DFT results

compound	symmetry	system	functional	remark	result
amorphous In-Zn oxide (In:Zn = 1:2)	-	Zn atom (neighbours O at 1.95, 2.00 and 2.06 Å; H at 1.60 Å; nearest metal Zn at 2.71 Å; 1.6 Å from the defect) at an O vacancy holding one H (charge -1; as H on metal; the missing O was bonded to 1 In and 3 Zn; nearest metals In at 1.9 Å, Zn at 1.9 Å, Zn at 2.3 Å, Zn at 2.4 Å and Zn at 3.6 Å)	HSE06 ΔSCF on r²SCAN geometries	not checked against measurements; a learned potential made the glass; it may ionize in a larger cell; metals trap two of the electrons, and in HSE06 such forms are almost never as stable as charge +1; without the cell's charged background, about 0.2 eV higher per unit of positive charge	core-level Zn 2p binding-energy shift (relative to its element's mean in the defect-free film) 0.20 eV
the aqueous cleavage of the Si-O bond of Si(OH)2-O in the ring Si(OH)2O(Si(OH)2O) (a cluster model of strained SiO2) by acid hydrolysis with H3O⁺	-	3 further explicit waters, etchant at 1 mol/L, associative path	PBE0-D3(BJ)/SMD//B3LYP-D4	this method missed its lab check; the change with temperature is unreliable; the vibrations don't confirm a saddle; probably too high, as the hydronium must stay beside the bond	log10 of the Eyring rate per bond in s⁻¹ (80 °C, 1 mol/L of etchant) 4.6; log10 of the Eyring rate per bond in s⁻¹ (160 °C, 1 mol/L of etchant) 4.3
one antimony atom on a suspended hexagonal BN single layer with one nitrogen monovacancy	-	-	rev-vdW-DF2 on r²SCAN+rVV10 geometries	not checked against measurements	barrier to pass through the sheet from where it lands (from above) 6.40 eV; barrier to pass through the sheet from where it lands (from below) 6.40 eV
rock-salt tantalum carbide	-	Al$_\text{Ta}$ center	PBEsol	not checked against measurements	change in formation energy at a hydrostatic volume change of -1.5% -83 meV; change in formation energy at a hydrostatic volume change of +1.5% 74 meV; change in formation energy at -2% biaxial strain in the (001) plane -243 meV; change in formation energy at +2% biaxial strain in the (001) plane 122 meV; change in formation energy at -1% strain under uniaxial stress along [100] -46 meV; change in formation energy at +1% strain under uniaxial stress along [100] 29 meV
gas-phase ion-pair formation e⁻ + AlH2(NHMe) → AlH2⁻ + NHMe⁺ (rearranged) + e⁻	-	-	PBE0-D3(BJ)//ωB97X-D3(BJ)	not checked against measurements	thermochemical threshold energy at 0 K 9.22 eV
substitutional N at the O site in amorphous In$_2$O$_3$	-	site: O, original bonds: In 2.17/2.18/2.29/2.37 Å, Fermi level: CBM, reference states: ½N$_2$ and ½O$_2$	DD-PBE0	a learned potential made the glass; not checked against measurements, and a related check on crystals missed; a single hole may be bound too weakly; one site in one model	formation energy (charge 0) 4.67 eV
α-cristobalite SiO$_2$(101) slab bearing 4.9 single silanols (≡Si-OH) per square nanometer of surface	-	band of the Si-O stretch of OH bonded to Si (the lower in wavenumber of 2 such; one mode per cell) at the reacting site after the step O-SiH2I* + H2O → O-SiH2(OH)* + HI (earlier: SiH2I2 binds at O-H and loses I as HI), 1.6 nm² surface cell	PBEsol	not checked against measurements; the product may have lower forms	infrared intensity (per cell, field normal to the surface) 19 km/mol
reaction Ru(hfac)2(CO)* → Ru(hfac)(CO)* + hfac* on Ru(0001)	-	hfac: hexafluoroacetylacetonate	RPBE//rev-vdW-DF2	the saddle has no imaginary mode on a rigid slab	activation barrier from the adsorbed reactant 1.01 eV
gaseous Rh(EtCp)(cod)⁺	-	doublet, cation of: (1,5-cyclooctadiene)(ethylcyclopentadienyl)rhodium	ωB97X-D3(BJ)	-	zero-point energy 8.916 eV
gas-phase dissociative ionization e⁻ + MoO(Me-amd)2 → MoO(Me-amd) + Me-amd⁺ (rearranged) + 2 e⁻	-	Me-amd: N,N'-dimethylacetamidinato	ωB97M-V//ωB97X-D3(BJ)	not checked against measurements	thermochemical threshold energy at 0 K 12.88 eV
Si(100)-(2×1) with every dimer capped by one OH and one H, the OH groups aligned on one side of the row	-	C atom (bonded to 3 H and In; one of 3 alike) of intact adsorbed InMe3, adsorption density 0.85 nm⁻²	r²SCAN ΔSCF on r²SCAN+rVV10 geometries	not checked against measurements	core-level C 1s binding-energy shift (relative to C bonded to 3 H and In in gaseous InMe3) -1.84 eV; initial-state part of the C 1s shift (relative to C bonded to 3 H and In in gaseous InMe3) -0.43 eV; final-state (screening) part of the C 1s shift (relative to C bonded to 3 H and In in gaseous InMe3) -1.41 eV
diffusion of the interstitial O in bulk CsCl-type NiAl	-	-	RPBE	not checked against measurements	migration barrier 0.09 eV
beta-silicon nitride	P6$_3$/m	C$_\text{N}$-O$_\text{i}$ complex, charge +1, on the N site with 3 Si at 1.73 Å, atom: Si with 1 O at 1.62 Å and 3 N at 1.67 to 1.70 Å, 1.6 Å from the defect	r²SCAN ΔSCF	such values missed their lab check; the frozen core may make Si's shifts 10 to 20% too large	core-level Si 2p binding-energy shift (relative to the perfect crystal) 0.88 eV; initial-state part of the Si 2p shift (relative to the perfect crystal) 0.83 eV; final-state (screening) part of the Si 2p shift (relative to the perfect crystal) 0.05 eV
germanium	-	As$_\text{Ge}$-N$_\text{Ge}$ complex, expt. lattice, Q = 0	r2SCAN	-	Bader charge of Ge (mean over 3 atoms 2.6 Å from the defect's centre) 0.51 e; Bader charge of Ge (mean over 3 atoms 3.4 Å from the defect's centre) 0.10 e; Bader charge of Ge (mean over 5 atoms 3.9 Å from the defect's centre) -0.01 e; Bader charge of Ge (mean over 3 atoms 4.7 Å from the defect's centre) -0.01 e
ruthenium aluminide	Pm-3m	randomly distributed substitutional Al on Ru sites, c = 2.8/100 per lattice site, or 6% relative to Ru sites only	PBEsol	-	density 7.73 g/cm³; volume change from the perfect crystal with as many sites (uncertain by 0.5 points or more) 0.9 %
reaction 4 CoAl(s) + Co(acac)3(g) → 2 Al2O3(s) + 5 Co(s) + 39/4 C(s) + 21/4 CH4(g)	-	acac: acetylacetonate	r²SCAN+rVV10//rev-vdW-DF2	this method missed its lab check, putting depositions too far uphill	electronic reaction energy -20.88 eV; reaction free energy with each gas at 1 bar (200 °C) -23.10 eV; reaction free energy with each gas at 1 bar (300 °C) -23.48 eV; reaction free energy with each gas at 1 bar (400 °C) -23.82 eV
a-InGaZnO$_4$ at a low density of 5.53 g/cm³	-	In atom (bonded to 6 O at 2.08 to 2.28 Å), no defects, quench #2	LAK on r²SCAN geometries	such values missed their lab check, which had only other elements; a learned potential made the glass; the sign means little, as η is near 1	quadrupole coupling C_Q of ¹¹⁵In -155 MHz
gas-phase elimination of atomic hydrogen from TaH$_4$⁺ yielding TaH$_3$⁺	-	-	ωB97M-V//ωB97X-D3(BJ)	not checked against measurements	dissociation energy at 0 K 2.89 eV
ordered Hf$_{0.5}$Zr$_{0.5}$O$_2$	P2$_1$	Cr$_\text{Zr}$ center, atomically ordered alloy	r2SCAN	this charge state isn't settled	Bader charge of the Cr atom (defect charge +2) 2.28 e; Bader charge of the Cr atom (defect charge +1) 2.18 e; Bader charge of the Cr atom (defect charge 0) 2.07 e; Bader charge of the Cr atom (defect charge -1) 1.88 e; Bader charge of the Cr atom (defect charge -2) 1.51 e; Bader charge of the Cr atom (defect charge -4) 0.99 e
ZnEt2 adsorbed on bare C54-TiSi2(001)	-	coverage 0.64 × 10¹⁴ cm⁻², molecular state	r²SCAN+rVV10	not checked against measurements; the thin slab distorts; the surface is metastable, as it has a lower form	adsorption energy (negative if bound) -2.32 eV
initially unpassivated aluminum (111) surface with fluorine adsorbed to an areal density of 3.6 atoms/nm²	-	reaction 1/2 F2(g) → F(surface), 0.83 nm² supercell	r²SCAN+rVV10	this method missed its lab check; a rebuilt layer, which a real surface needn't reach	mean reaction energy (from zero up to this coverage) -4.39 eV; mean reaction energy (from 1.2 per nm² up to this coverage) -4.48 eV
ion-pair production in the gas phase (e + CH$_2$I → CH$_2$⁺ + I⁻ + e)	-	-	r²SCAN-D4//ωB97X-D3(BJ)	not checked against measurements	thermochemical threshold energy at 0 K 10.37 eV
dimolybdenum nitride	I4$_1$/amd	Ni$_\text{Mo}$ center, Δμ$_i$ ≤ 0 and vacancy E$_f$ ≥ 0 as the only bounds on the rich limits, no limits from other compounds	r2SCAN	not checked against measurements; the host's order may not be its lowest; the perfect host can distort, which makes this less sure; may not be converged with the cell's size	solution energy (Mo-rich, Ni from bulk Ni) -0.06 eV; solution energy (N-rich, Ni from bulk Ni) -0.08 eV
NO adsorbed on Si-terminated ZrSi2(021) (axes c < a < b)	-	-	detailed balance with unit sticking on rev-vdW-DF2	this method missed its lab check on binding energies; the surface itself rearranges	log10 of the desorption rate constant in s⁻¹ (200 °C) -13.3; log10 of the desorption rate constant in s⁻¹ (300 °C) -8.0; log10 of the desorption rate constant in s⁻¹ (400 °C) -4.3